DFT results

Formula; Case; Theory; Principal ¹⁴N hyperfine value (smallest in size) [MHz]; Principal ¹⁴N hyperfine value (middle in size) [MHz]; Principal ¹⁴N hyperfine value (largest in size) [MHz]; Core-polarization part of the isotropic ¹⁴N hyperfine coupling [MHz]
beta-silicon nitride; O at the N position next to Mg at the Si position, charge +1, spin 1, on the N site with 3 Si at a mean 1.74 Å, about C1 symmetry, nucleus: N with 2 Si at 1.74 Å and 1 Mg at 1.97 Å, with the most spin; hybrid DFT (HSE06); -5.39; -6.10; 47.1; -17.6